First-principles data

Calculations on PtV5Te12 [Cm] with DFT-HSE06 yield a computed band gap of 0.00 eV.
Calculations on Sm3ONSe2 [C2/m] with DFT-r2SCAN yield a nearest neighbours (Sm–N) of 2.22 Å, a nearest neighbours (Sm–O) of 2.33 Å and a nearest neighbours (Sm–Se) of 2.90 Å.
Calculations on ordered BaPt3Sb0.5P0.5 [C2/m] with DFT-r2SCAN yield a width of hyperbolic range of 0.00 eV and a mean interband ε2 from 800 to 2500 nm of 28.
Calculations on the yttrium zirconium aluminum nitride Y2ZrAlN [P4/mmm] with DFT-r2SCAN (remark: metallic, and in good metals electrons carry most of the heat) yield a bulk over shear modulus of 1.47, a longitudinal sound speed of 6.35 km/s, a transverse sound speed of 3.79 km/s, a mean sound speed of 4.20 km/s, a Debye temperature of 458 K and a minimum lattice thermal conductivity of 1.0 W/(m K).
With DFT-r2SCAN, we obtain for CaLa2Rh4Sb3 [P-4m2] a nearest neighbours (Rh–Sb) of 2.55 Å, a nearest neighbours (Ca–Rh) of 2.76 Å and a nearest neighbours (La–Sb) of 3.37 Å.
Calculations on Cs2(C6HO4Cl2)2(C6H2O4Cl2)·6H2O [P-1] with r2SCAN+rVV10 yield a distance to the next valence band of 0.05 eV.
With r2SCAN+rVV10, we obtain for the sodium bismuth uranium sulfide Na2Bi2US6 [C2/m] a hole mass (at 3° from a) of 4.5 m_e and a hole mass (at 3° from the normal to the ab plane) of 15 m_e.
With DFT-r2SCAN, we obtain for the holmium silver zirconium sulfide HoAgZrS4 [Imma] an electron mass (along b) of 0.35 m_e, an electron mass (along a) of 0.38 m_e and an electron mass (along c) of 0.77 m_e.
With r2SCAN+rVV10, we obtain for ordered K0.5Na0.5GaI2 [P2/m] a band centre from the valence band top (filled shells, I 5p) of -1.88 eV.
Calculations on the thallium lead iridium oxide TlPbIrO4 [Imma] with DFT-r2SCAN yield a states at the Fermi level per eV per atom of its element (Tl 6s) of 0.033, a states at the Fermi level per eV per atom of its element (Tl 6p) of 0.028, a states at the Fermi level per eV per atom of its element (Pb 6s) of 0.015, a states at the Fermi level per eV per atom of its element (Pb 6p) of 0.030, a states at the Fermi level per eV per atom of its element (Ir 5d) of 0.35 and a states at the Fermi level per eV per atom of its element (O 2p) of 0.073.
Calculations on FeTi2O2(PO4)2 [P2_1/c] with r2SCAN+U yield a net magnetic moment of 0.27 μB/atom.
With DFT-r2SCAN, we obtain for Y2Ag [Pnma] a resistivity times mean free path along worst axis of 38.8 ×10⁻¹⁶ Ω m².